1. trigonal silver aluminum disulfide (P3m1), C_S center (4-fold site), 1 in 18: r²SCAN+D3(BJ)-ATM substitution energy 6.15 eV